First-principles data

At the GLLB-SC level, monoclinic Ca2CdTeO6 (P2_1/c, no. 14) shows a calculated difference between the direct and fundamental band gaps (GLLB-SC) of 0.00 eV.

According to GLLB-SC, wurtzite-derived Mg2SbN3 (Cmc2_1, no. 36) has a calculated difference between the direct and fundamental band gaps (GLLB-SC) of 0.00 eV.

At the GLLB-SC level, orthorhombic BaY2NiO5 (Immm, no. 71) shows a calculated difference between the direct and fundamental band gaps (GLLB-SC) of 0.03 eV.

According to GLLB-SC, tetragonal Ba3SnO5 (I4/mcm, no. 140) has a calculated difference between the direct and fundamental band gaps (GLLB-SC) of 0.00 eV.

At the GLLB-SC level, chalcopyrite CuInS2 (I-42d) shows a calculated difference between the direct and fundamental band gaps (GLLB-SC) of 0.00 eV.

At the GLLB-SC level, ZrSnO3 (R-3) shows a calculated difference between the direct and fundamental band gaps (GLLB-SC) of 0.83 eV.

At the GLLB-SC level, anatase (titanium(IV) oxide) shows a calculated difference between the direct and fundamental band gaps (GLLB-SC) of 0.29 eV.

At the GLLB-SC level, monoclinic MgCd2Te3 (Cc, no. 9) shows a calculated difference between the direct and fundamental band gaps (GLLB-SC) of 0.00 eV.